Simulation summary

When a phosphorus antisite on the indium site in ZB indium phosphide (charge +1, spin 1/2, about C3v symmetry, nucleus: In with 4 P at 2.54 to 2.65 Å, 4.8 Å from the atom with the most spin, mean of 6 alike) is calculated with r²SCAN on HSE06 geometries (remark: its structure isn't quite that of the measured centre; the isotropic part lacks core polarization; in a test radical the isotropic part was over 25% off the all-electron value), the isotropic ¹¹⁵In hyperfine coupling a is -14.0 MHz and the axial ¹¹⁵In hyperfine coupling b (A∥ = a + 2b) is -1.13 MHz.

When Rh adatom, Rh(100) substrate is calculated with rev-vdW-DF2, the net Bader charge on the adsorbate is -0.02 e, the work function change on adsorption (one adsorbate per 1.16 nm²) is -0.25 eV and the highest harmonic wavenumber of the adsorbate is 177 cm-1.

We ran rev-vdW-DF2 on the band of the C-C stretch of CH bonded to two C and Hf (the lower in wavenumber of 2 such; 2 modes per cell) at the reacting site after the step O-H* + HfCp2Cl2 → O-Hf(C5H5)2Cl* + HCl on HfO2(-111) (monoclinic, hydroxylated, terminal OH 2.3/nm², bridging OH 2.3/nm²) (1.3 nm² cell) (remark: the product may have lower forms) and found that its mean length of the stretching bonds is 1.421 Å.

We ran PBEsol on P21/c-Hf0.5Zr0.5O2 (clamped to the polar phase's (011) plane at +1% biaxial strain, in its own lowest orientation, one quasi-random Hf16Zr16O64 cell) (remark: not checked against measurements) and found that its energy relative to the polar Pca21 film is 58.9 meV per formula unit.

We ran transition-state theory with Eckart tunneling on r²SCAN-D4//ωB97X-D3(BJ) on the gas-phase reaction Mo(MeCp)(CO)(NO) + SiH3NHSiH3 → MoH(N(SiH3)2)(MeCp)(CO)(NO) (second reactant: a molecular model of an imide bridge; surface modeled: silicon nitride) (remark: not checked against measurements; overstated, as the saddle lies below the reactants; the pair may be trapped as a complex) and found that its log10 of the rate constant in cm³ molecule⁻¹ s⁻¹ (100 °C, high-pressure limit) is -10.7, its log10 of the rate constant in cm³ molecule⁻¹ s⁻¹ (200 °C, high-pressure limit) is -11.8, its log10 of the rate constant in cm³ molecule⁻¹ s⁻¹ (300 °C, high-pressure limit) is -12.5 and its log10 of the rate constant in cm³ molecule⁻¹ s⁻¹ (400 °C, high-pressure limit) is -12.9.

We ran DD-PBE0 on r²SCAN geometries on H-free amorphous silicon oxycarbide (9% C) with one extra Rh atom (charge 0, mean over cells' lowest sites) (remark: not checked against measurements; the glass is a bond-switching model; this method may prefer other sites) and found that its solution energy (against a free Rh atom) is -1.60 eV.

When the thermal ALD cycle MoF5 → purge → SiH3N(CH3)2 → purge for Mo5Si3 on the Si-terminated (110) surface of Mo5Si3 (doses: 10 Pa for 2 s then 100 Pa for 10 s, with 5 s purges) is calculated with a mean-field microkinetic model on RPBE//rev-vdW-DF2 (worse than guessing on published processes) (remark: this model missed its lab check; growth from the precursor alone may be false; some by-products' volatility is assumed; saturation is unsure, as dense layers rebuild the surface; no growth of Mo5Si3; that may be false, as this functional puts deposition too far uphill), the net Mo growth per cycle (100 °C) is 0.00 atoms/nm², the net Si growth per cycle (100 °C) is 0.00 atoms/nm², the net Mo growth per cycle (200 °C) is 0.00 atoms/nm² and the net Si growth per cycle (200 °C) is 0.00 atoms/nm².

We ran PBEsol on rescaled r²SCAN geometries (VASP) on Cu substituting for Sc at the (111) antiphase boundary in scandium trialuminide (Al3Sc) (#221) (with a shift of 1/2[1-10], relative to its site in the bulk) (remark: not checked against measurements; the reference site may not be converged; a lower structure may be missing) and found that its site energy (1.2 Å from the fault's middle, beside 11 Al and 1 Sc) is -0.642 eV and its site energy (3.5 Å from the fault's middle, beside 12 Al) is -0.143 eV.

When Au dissolved interstitially in a-SiCN:H with 39% H (charge -1, Fermi level at mid-gap, mean over cells' lowest sites) is calculated with r²SCAN+rVV10 on r²SCAN geometries (remark: not checked against measurements; the glass is a bond-switching model), the solution energy (against bulk Au) is 1.16 eV and the solution energy (against a free Au atom) is -2.66 eV.

When an In atom (bonded to 5 O and 1 H; to 6 O without the defect; 1.93 Å from the defect) at an O vacancy holding two H (charge 0; as two H on metals; the missing O was bonded to 4 In; nearest metals In at 2.2 Å, In at 2.2 Å, In at 2.2 Å, In at 2.4 Å and In at 3.7 Å) in non-crystalline In-Ga oxide of metal composition In:Ga = 3:1 is calculated with HSE06 on r²SCAN geometries (remark: such values missed their lab check, which had only other elements; a learned potential made the glass), the quadrupole coupling C_Q of ¹¹⁵In is 129 MHz.

When Ru(Me-amd)2(CO)2 adsorbed on Ru(0001) precovered with 5.0 H per nm² (1.59 nm² cell, Me-amd: N,N'-dimethylacetamidinate) is calculated with rev-vdW-DF2 (remark: the search may have missed a lower arrangement of the layer), the work function change on adsorption is -1.19 eV.

When anatase TiO2 with 1 Be for Ti and 2 Sb for Ti in 16 formula units (lowest arrangement found, stress-free, space group P1, the ideal anatase cell's axes a ≤ b) is calculated with LDA (remark: the same calculation in PBEsol on the r2SCAN+rVV10 structure missed its lab check), the optical permittivity along a is 6.05, the optical permittivity along b is 6.00 and the optical permittivity along c is 5.72.

When an O atom (bonded to 1 In and 3 Zn; 3.42 Å from the defect) at an O vacancy (charge +2; the missing O was bonded to 4 Zn; nearest metals Zn at 1.9 Å, Zn at 2.0 Å, Zn at 2.1 Å, Zn at 2.9 Å and Zn at 3.3 Å) in non-crystalline In-Zn oxide of metal composition In:Zn = 1:5 is calculated with r2SCAN (remark: not checked against measurements; a learned potential made the glass; without the cell's charged background, about 0.2 eV higher per unit of positive charge; with the core hole its sign may differ), the initial-state O 1s binding-energy shift (relative to its element's mean in the defect-free film) is 0.12 eV and the initial-state O 1s binding-energy shift (relative to the same atom without the defect) is -0.39 eV.

When a Zn atom (bonded to 5 O; 3.75 Å from the defect) at an O vacancy (charge +2; the missing O was bonded to 3 Ga and 1 Zn; nearest metals Ga at 2.4 Å, Ga at 2.4 Å, Ga at 2.5 Å, Zn at 2.7 Å and Zn at 3.0 Å) in non-crystalline Ga-Zn oxide of metal composition Ga:Zn = 2:1 is calculated with r2SCAN (remark: such values missed their lab check; a learned potential made the glass; includes a lasting rearrangement of the glass; the sign means little, as η is near 1), the quadrupole coupling C_Q of ⁶⁷Zn is -23.8 MHz and the field-gradient asymmetry η is 0.91.

We ran RPBE on N diffusion along the coincidence interface between Ir (111) and the O-terminated (0001) face of α-quartz SiO2 (matched at 13:4 surface cells, rotated by 13.9°, SiO2 strained by -0.4% and -0.4%) (remark: the same calculation in r2SCAN missed its lab check; an idealized interface) and found that its energy of the substitutional N above the most stable state of N there is 0.72 eV.

When the Si-O bond-breaking step in wet etching of SiO2 (modeled by the Si(OH)2F-OSiH3 cluster) by liquid water (no further explicit waters, etchant at 1 mol/L, an alternative to the lowest path found, associative path) is calculated with DLPNO-CCSD(T)/CBS//B3LYP-D4 plus ωB97M-V/SMD solvation (remark: this method missed its lab check), the Gibbs energy barrier at 25 °C (largest rise from the reactants or any minimum reached first) is 136.9 kJ/mol.

We ran r2SCAN on grain-boundary Si in bcc W (Σ5 (001) twist) (1.0 solute atoms per nm²) (remark: this method missed its lab check) and found that its segregation energy from its most stable site in bulk W (negative if bound) (most stable site) is -1.63 eV.

We ran harmonic transition-state theory on optB88-vdW//rev-vdW-DF2 on CH3CH(CH2)NC(CH2)NCH(CH3)CH3* → CH3CH(CH3)NC(CH2)NCH(CH2)CH2* + H* on the Ni/Si-terminated NiSi(010) surface (lattice parameters b < a < c) (remark: the same calculation in rev-vdW-DF2 missed its lab check on barriers) and found that its log10 of the backward rate constant in s⁻¹ (300 °C, per site at unit coverages) is 7.4.

We ran ωB97M-V//ωB97X-D3(BJ) on the gas-phase dissociative electron attachment e⁻ + Co(CO)2(NO)(py) → Co(CO)(NO)(py)⁻ + CO (py: pyridine) (remark: not checked against measurements; the double hybrid and the other functionals disagree; spin-contaminated) and found that its thermochemical threshold energy at 0 K is 0.12 eV.

We ran r²SCAN+rVV10 on a single HF molecule on freestanding single-layer h-BN with a 13-atom pore of the three rings around one B, its 9 edge atoms each terminated by one H (at the transition state for passing through) and found that its distance of its centre of mass from the sheet's mid-plane is 0.03 Å, its lateral distance of its centre of mass from the defect's centre is 0.75 Å, its acute angle between the line from the molecule's F to its H and the sheet's normal is 89 degrees, its Bader charge of the molecule is -0.04 e, its shortest distance from the molecule's H to the sheet's H is 1.51 Å and its F-H bond length in the molecule is 0.943 Å.

When the reaction Br* + H* → HBr(g) (recombinative desorption) at the two atoms of one dimer (C-Br and C-H) on otherwise H-covered diamond(001)-2×1 (1.01 nm² cell) is calculated with ωB97M-V//r²SCAN+rVV10 with a CCSD(T) cluster correction (remark: r2SCAN+rVV10 missed its lab check on barriers; a higher saddle may lie on the way; a lower path may exist; the products lie above the transition state; the saddle covers only part of the step; the saddle may be that of another motion; the surface rearranged as it relaxed), the activation barrier is 2.91 eV and the overall barrier (largest rise from any state to a later one, desorption included) is 3.22 eV.

We ran CCSD(T)//ωB97X-D3(BJ) on the gas-phase dissociative electron attachment e⁻ + RhCp(N2) → Rh(N2)⁻ + Cp (remark: not checked against measurements; some of this molecule's thresholds have a large triples correction; a ground state's spin is unsure) and found that its thermochemical threshold energy at 0 K is 2.21 eV.

When an O atom (bonded to 1 Ga and 2 Zn; 2.28 Å from the defect) at interstitial H (charge -1; as a hydroxyl; nearest metals Ga at 2.4 Å, Ga at 2.5 Å, Ga at 2.5 Å, Ga at 2.7 Å and Ga at 2.9 Å) in non-crystalline Ga-Zn oxide of metal composition Ga:Zn = 5:1 is calculated with HSE06 on r²SCAN geometries (remark: such values missed their lab check; a learned potential made the glass; metals trap two of the electrons; includes a lasting rearrangement of the glass), the quadrupole coupling C_Q of ¹⁷O is 4.23 MHz.

When the band of the symmetric Si-C stretch of CH3 bonded to Si (one mode per cell) at the reacting site before the step O-SiMe3* + AlMe3 → O-AlMe2* + SiMe4 (earlier: SiMe3(NMe2) binds at O-H and loses NMe2 as HNMe2) on hydroxylated α-Al2O3(0001) (15.3 bridging OH/nm²) (1.4 nm² cell) is calculated with PBEsol, the mean length of the stretching bonds is 1.887 Å.

When an O atom (bonded to 3 Ga; 1.57 Å from the defect) at interstitial H (charge +1; as a hydroxyl; nearest metals Ga at 2.4 Å, Ga at 2.5 Å, Ga at 2.6 Å, In at 2.8 Å and Ga at 2.8 Å) in amorphous In-Ga oxide (In:Ga = 1:5) is calculated with r2SCAN (remark: such values missed their lab check; a learned potential made the glass), the quadrupole coupling C_Q of ¹⁷O is 4.32 MHz and the field-gradient asymmetry η is 0.12.

We ran ωB97M-V//r²SCAN+rVV10 on the etch step (*O)3Si(OH) + HF(g) + HF(g) → (*O)3SiF + HF(g) + H2O(g) (HF replacing OH, with a second HF as the proton's relay) on hydroxylated (101) surface of α-cristobalite SiO2 with 4.9 single silanol groups nm⁻² (1.63 nm² cell) (remark: r2SCAN+rVV10 missed its lab check on barriers) and found that its activation barrier (from the adsorbed state) is 1.03 eV.

When Zn on W's site in WO3 (P21/c) is calculated with HSE06 (remark: this charge state isn't settled), the distance from the Zn atom to its nearest neighbour, O (charge -1) is 1.91 Å, the displacement of the Zn atom from the lattice site (charge -1) is 0.53 Å, the distance from the Zn atom to its nearest neighbour, O (charge -4) is 1.98 Å and the displacement of the Zn atom from the lattice site (charge -4) is 0.07 Å.

When a reconstructed, initially clean β-Si3N4(0001) surface with 12.0 adsorbed Cl atoms per nm² (1.50 nm² cell) is calculated with r²SCAN+rVV10 (remark: a rebuilt layer, which a real surface needn't reach), the mean Bader charge before the modification (surface Si bonded to 1 Cl of the added atoms) is 3.18 e, the mean Bader charge after the modification (surface Si bonded to 1 Cl of the added atoms) is 3.15 e, the mean length of the intact back bonds to N before the modification (surface Si bonded to 1 Cl of the added atoms) is 1.774 Å and the mean length of the intact back bonds to N after the modification (surface Si bonded to 1 Cl of the added atoms) is 1.732 Å.

We ran HISS on a Si dangling bond (backed by two Si and one Ge, a model of the Pb1 centre) near the interface of SiO2 on Si0.5Ge0.5(001) strained to Si (1.0 Å into the Si0.5Ge0.5 from interface 1, total charge 0, reaction: Si• + HCl → Si-Cl + H) (remark: one path at one site in one model; not checked against measurements) and found that its energy of the initial state relative to the neutral dangling bond alone and HCl in the gas is 0.17 eV, its energy of the final state relative to the neutral dangling bond alone and HCl in the gas is 1.41 eV and its reaction energy from separated reactants to separated products is 1.39 eV.

We ran r2SCAN on an O atom (bonded to 1 In and 2 Zn; 2.85 Å from the defect) at interstitial H (charge -1; as H on metal; nearest metals Zn at 1.6 Å, In at 1.8 Å, Zn at 2.3 Å, Zn at 3.3 Å and In at 3.4 Å) in amorphous In-Zn oxide (In:Zn = 1:2) (remark: not checked against measurements; a learned potential made the glass; usually not the lowest form at this charge; without the cell's charged background, about 0.2 eV higher per unit of positive charge; with the core hole its sign may differ) and found that its initial-state O 1s binding-energy shift (relative to its element's mean in the defect-free film) is -0.58 eV and its initial-state O 1s binding-energy shift (relative to the same atom without the defect) is -0.21 eV.

We ran LAK on r²SCAN geometries on a Ga atom (bonded to 4 O at 1.82 to 1.90 Å) (the higher in coupling of 2 such) in amorphous In-Ga-Zn-O (In:Ga:Zn = 1:2:1) (defect-free, quenched sample 6) (remark: such values missed their lab check; a learned potential made the glass) and found that its quadrupole coupling C_Q of ⁷¹Ga is 16.3 MHz.

We ran DD-PBE0 on r²SCAN geometries on an extra Ti atom in organosilicate glass (SiCOH) with one methyl group to each Si (charge 0, mean over cells' lowest sites) (remark: not checked against measurements; the glass is a bond-switching model; this method may prefer other sites) and found that its solution energy (against a free Ti atom) is -1.67 eV.